First-principles data

Q: What does DFT-r2SCAN give for CsK2Au3C6 (C2/m)?
A: The conduction-band effective mass is 0.39 mₑ.

Q: What does DFT-HSE06 give for Cu2C2N2SeS (Pm, no. 6)?
A: The harmonic mean of the directional hole effective masses is 0.606 mₑ.

Q: What does DFT-PBEsol give for Sc6FeSe2 (P-62m)?
A: The N(E) within ~0.2 eV of E_F is 1.050 states/eV per atom, the Hill shear modulus is 39.03 GPa, the Young's modulus E in the Hill approximation is 101.4 GPa, the second-order elastic constant C11 is 125.1 GPa, the second-order elastic constant C12 is 81.26 GPa and the second-order elastic constant C13 is 53.39 GPa.

Q: What does DFT-PBEsol give for a thin (001)-oriented layer of TiPtAu (film thickness ~8 Å, plane indexed on the ordered lattice, Zn replacing the outermost Au atoms)?
A: The N(E) within ~0.2 eV of E_F is 0.667 states/eV per atom.

Q: What does HISS give for gahnite (ZnAl2O4)?
A: The computed width of the largest electronic gap close to E_F is 7.245 eV and the computed E_LUMO − E_HOMO is 7.245 eV.

Task: estimate the DFT-PBEsol result for Cd2SiGeP3As (P1).
Answer: atomic volume 22.2 A^3/atom

Q: What does HSEsol give for the (0001) surface of MoRu2 (P6_3/mmc, no. 194) (19.6 Å slab)?
A: The workfunction is 4.60 eV.

Q: What does HSEsol give for the (1 0 0) surface of MgMnP (P4/nmm, no. 129) (3.7 Å slab) (remark: doubtful: it includes the strain energy of another functional's geometry)?
A: The E_surf is 0.91 J m⁻².

Task: estimate the DFT-r2SCAN result for a Cs-on-Ba substitution (Cs_Ba) in BaMgAg2In (I-4m2, no. 119) (sublattice concentration 1/5).
Answer: N(E) within ~0.4 eV of E_F 0.529 states/eV per atom

Task: estimate the DFT-r2SCAN result for the (0 1 0) surface of Au6Ag2Ge (Cmmm, no. 65) (21.1 Å slab).
Answer: N(E) within ~0.2 eV of E_F 0.352 states/eV per atom

Task: estimate the SCAN+rVV10 result for the (010) surface of YCuO3 (Pbcm) (12.1 Å film) (remark: doubtful: it includes the strain energy of another functional's geometry).
Answer: E_surf 1.37 J m⁻²

Q: What does DFT-PBEsol give for Ir2InGa (P4/mmm, no. 123)?
A: The atomic volume is 15.1 A^3/atom.

Task: estimate the PBEsol+DMFT result for a Cd-on-Ni substitution (Cd_Ni) in FePt2Ni (P4/mmm, no. 123) (25% Cd-doped).
Answer: max. long-lived d moment (PM state) 2.844 μB and largest instantaneous d-shell moment m_inst 2.994 μB

Task: estimate the DFT-PBEsol result for the (1 1 1) surface of Fe2Rh6B (Fm-3m, no. 225) (17.9 Å slab).
Answer: N(E) within ~0.2 eV of E_F 0.780 states/eV per atom, near-E_F spin polarization 2.74 % and maximum spin magnetic moment on a single atom 3.305 μB

Task: estimate the DFT-HSE06 result for the (10-10) surface of Ga2AlSb3 (P6_3mc, no. 186) (11.2 Å slab).
Answer: ionization potential (IP) 4.96 eV

Task: estimate the MACE-MPA-0 (machine-learned potential) result for the (1 0 0) surface of Th2NSbO (I-4m2, no. 119) (10.0 Å slab).
Answer: E_surf 1.12 J m⁻²

Q: What does AM05 give for a Cr-on-Co substitution (Cr_Co) in CoSn2 (I4/mcm, no. 140) (sublattice concentration 1/8)?
A: The N(E) within ~0.4 eV of E_F is 0.615 states/eV per atom, the near-E_F spin polarization is -1.77 %, the total spin magnetic moment of the cell is 2.447 μB and the maximum spin magnetic moment on a single atom is 2.582 μB.

Task: estimate the DFT (LDA) result for the (1 0 0) surface of Sc2Te3 (Fddd, no. 70) (8.1 Å slab).
Answer: CBM depth below vacuum 4.67 eV

Q: What does DFT-r2SCAN give for a neutral vacancy on the Zr sublattice (V_Zr) in a sheet of HfZrS4 (supercell size: 24 atoms)?
A: The computed width of the largest electronic gap close to E_F is 1.466 eV and the computed E_LUMO − E_HOMO is 1.466 eV.

Q: What does rMS-RPBEl give for a neutral vacancy on the Cd sublattice (V_Cd) (next to 4 Te) in Mg3Cd3STe5 (P3m1, no. 156) (vs. pure elements, 48 atoms/cell) (remark: doubtful: it includes the strain energy of another functional's geometry)?
A: The defect formation enthalpy ΔH_f is 2.44 eV.

Q: What does DFT-r2SCAN give for a neutral vacancy on the Sn sublattice (V_Sn) in SnMoTe4 (P-6m2, no. 187) (vs. pure elements, 24 atoms/cell) (remark: doubtful: it includes the strain energy of another functional's geometry)?
A: The defect formation enthalpy ΔH_f is -0.02 eV.

Task: estimate the r2SCAN+rVV10 result for a Cd-on-Nb substitution (Cd_Nb) in lithium niobite (LiNbO2) (sublattice concentration 1/8).
Answer: energy of substitution 6.19 eV

Q: What does DFT-HSE06 give for the (1 0 0) surface of K2TiF5 (Immm, no. 71) (8.0 Å slab)?
A: The ionization potential (IP) is 3.52 eV.

Task: estimate the rVV10 result for Hf2S3Se (P2_1/m, no. 11) (remark: without LO-TO splitting).
Answer: ω_max(Γ) 312 cm⁻¹